DFT results

Within r²SCAN molecular dynamics, a primary knock-on nitrogen atom in Si2N2O (sinoite (c < b < a), bonded to 3 Si, 200-atom model, 0 K, kick ~3° from a bond line, into that neighbour, 3° from aiming at a bonded neighbour, 167° off c, trajectory line 0.1 Å from the Si atom 1.7 Å ahead, 74 eV knock-on, one trajectory) is found to have a residual N vacancy count of 1, a residual O vacancy count of 0.00, a residual Si vacancy count of 0.00, a final N_int + N_off-site + N_antisite of 3, a N_repl (same-species replacements) of 1 and a distance between the initial and final positions of the primary knock-on atom (PKA) of 2.9 Å.